Computed values

Calculations on Ti12CO3N2 [#35] with HSE12s yield a mean atomic volume of 12.1 A^3/atom.
With DFT-PBEsol, we obtain for the (11-20) surface of ordered Cd0.25Hg0.75Se0.5Te0.5 [#160] (4.5 Å film) a surface formation energy of 0.16 J m-2.
Calculations on a neutral missing Br atom (site 1 of 2) in Cu2HgBr3I [#8] (35-atom cell, from the pure elements) with DFT-HSE06 (remark: doubtful: it includes the strain energy of another functional's geometry) yield a formation energy E_f of 2.45 eV.
Calculations on an isolated sheet of AsSeCl [#12] (2 layers) with rVV10 yield an ionisation energy of 6.11 eV.
Calculations on a neutral Mg-on-Pd antisite defect (site 1 of 3) in Mg2Pd3Sn2 [#160] (28-atom cell, from the pure elements) with DFT (LDA) (remark: doubtful: it includes the strain energy of another functional's geometry) yield a formation energy E_f of 1.76 eV.
With EV93, we obtain for the (001) surface of La3InSn3 [#12] (14.7 Å film) a density of states within about 0.2 eV of the Fermi energy of 0.574 states/eV per atom.
With BLYP, we obtain for a neutral C vacancy (4-fold site) in SnSi5C2Ge4 [P3m1] (36-atom cell) a density of states within about 0.4 eV of the Fermi energy of 0.242 states/eV per atom.
With PET-OMat-S (machine-learned potential), we obtain for IrRhPd [#164] (remark: without LO-TO splitting) a highest Γ-point phonon frequency of 222 cm⁻¹.